Simulation summary

With r2SCAN+rVV10, we obtain for the removal of one surface atom as AlBr(g) on Al(111) + 10.9 Br/nm² (adsorbed on the bare surface) (0.83 nm² supercell) (remark: not checked against measurements; a rebuilt layer, which a real surface needn't reach; an upper bound) a removal energy of the most easily removed site found, with surface species providing any ligands of 2.19 eV. Calculations on the removal of one surface atom as SiF4(g) on Si0.5Ge0.5(100)-(2×1), one Cl per dimer atom, with 6.5 Cl per nm² then replaced by F (1.23 nm² supercell) with RPBE//r2SCAN+rVV10 (remark: not checked against measurements; a rebuilt layer, which a real surface needn't reach; an upper bound; one random arrangement of the alloy) yield a removal energy of the most easily removed site found, with surface species providing any ligands of 1.47 eV. Calculations on the removal of one surface atom as GaF(g) on surface formed by adsorbing HF on bare GaAs(110) at an areal density of 8.9 nm⁻² (1.35 nm² supercell) with RPBE//r2SCAN+rVV10 (remark: not checked against measurements; an upper bound) yield a removal energy of the most easily removed site found, with surface species providing any ligands of 1.79 eV. With RPBE//r2SCAN+rVV10, we obtain for the removal of one surface atom as Mo(g) on Mo(100) + 1.3 Cl/nm² (adsorbed on the bare surface) (0.79 nm² supercell) (remark: not checked against measurements; a rebuilt layer, which a real surface needn't reach; an upper bound; r2SCAN+rVV10's magnetism here may be an artefact) a removal energy of the most easily removed site found, with surface species providing any ligands of 5.89 eV.